Computed values

rev-vdW-DF2 run on CH3CH(CH3)NCHCH3 on Co/Si-terminated CoSi2(110) finished: change in zero-point energy upon adsorption = 0.05 eV, net QTAIM charge on the adsorbate = -1.26 e, ΔΦ (after minus before adsorption) at one adsorbate per 1.21 nm² = -0.59 eV, highest harmonic vibrational frequency of the adsorbate = 3028 1/cm
rev-vdW-DF2 run on CO/ZrSi2(021) (c < a < b setting, Si-terminated) finished: change in zero-point energy upon adsorption = 0.06 eV, net QTAIM charge on the adsorbate = -0.35 e, ΔΦ (after minus before adsorption) at one adsorbate per 0.92 nm² = 0.13 eV, highest harmonic vibrational frequency of the adsorbate = 1959 1/cm
rev-vdW-DF2 run on ZrI4 at Al-terminated ZrAl3(110) (D0₂₃ phase) finished: change in zero-point energy upon adsorption = 0.01 eV, net QTAIM charge on the adsorbate = -1.17 e, ΔΦ (after minus before adsorption) at one adsorbate per 1.47 nm² = 0.08 eV, highest harmonic vibrational frequency of the adsorbate = 175 1/cm
rev-vdW-DF2 run on Al(C2H5)2F on Al/Ru-terminated RuAl(110) finished: change in zero-point energy upon adsorption = -0.01 eV, net QTAIM charge on the adsorbate = 0.06 e, ΔΦ (after minus before adsorption) at one adsorbate per 1.01 nm² = -0.40 eV, highest harmonic vibrational frequency of the adsorbate = 3003 1/cm
rev-vdW-DF2 run on CH3CHO adsorbed on Ni(111) finished: change in zero-point energy upon adsorption = 0.04 eV, net QTAIM charge on the adsorbate = -0.46 e, ΔΦ (after minus before adsorption) at one adsorbate per 0.85 nm² = -0.55 eV, highest harmonic vibrational frequency of the adsorbate = 3018 1/cm
rev-vdW-DF2 run on Mo(PF3)6 on Si-terminated Mo5Si3(110) finished: change in zero-point energy upon adsorption = 0.02 eV, net QTAIM charge on the adsorbate = -0.11 e, ΔΦ (after minus before adsorption) at one adsorbate per 1.68 nm² = -0.06 eV, highest harmonic vibrational frequency of the adsorbate = 912 1/cm
rev-vdW-DF2 run on Al(N(CH3)2)2F adsorbed on Al-terminated Ni2Al3(10-11) finished: change in zero-point energy upon adsorption = 0.05 eV, ΔΦ (after minus before adsorption) at one adsorbate per 1.21 nm² = -0.12 eV, highest harmonic vibrational frequency of the adsorbate = 3012 1/cm
rev-vdW-DF2 run on cyclo[C(CH3)(SiH3)CHCHCHCH] adsorbed on Si-terminated HfSi(210) (axes b < c < a) finished: change in zero-point energy upon adsorption = -0.01 eV, net QTAIM charge on the adsorbate = -0.69 e, ΔΦ (after minus before adsorption) at one adsorbate per 1.07 nm² = -0.30 eV, highest harmonic vibrational frequency of the adsorbate = 3131 1/cm
rev-vdW-DF2 run on SiH2Cl2 adsorbed on the Rh (100) facet (remark: some starts fell apart, so it may be short-lived) finished: change in zero-point energy upon adsorption = -0.01 eV, net QTAIM charge on the adsorbate = 0.04 e, ΔΦ (after minus before adsorption) at one adsorbate per 1.16 nm² = -0.81 eV, highest harmonic vibrational frequency of the adsorbate = 2193 1/cm